Calculated properties

PBEsol gives the (10-10) surface of CsVMo2O8 (P-3m1) (14.7 Å film) a γ_surf of 0.99 J/m².